ZnAgMgSr (R3m) by PET-MAD-S 1.6 (machine-learned potential) (remark: without LO-TO splitting) -> highest phonon wavenumber at q = 0 (without LO–TO splitting) 260 cm^-1